DFT results

Formula, Symmetry, Method, Average net Bader charge per Yb atom [e], Average net Bader charge per Zn atom [e], Average net Bader charge per Sb atom [e]
YbZn2Sb2, P-3m1, r2SCAN+rVV10, 1.40, 0.36, -1.06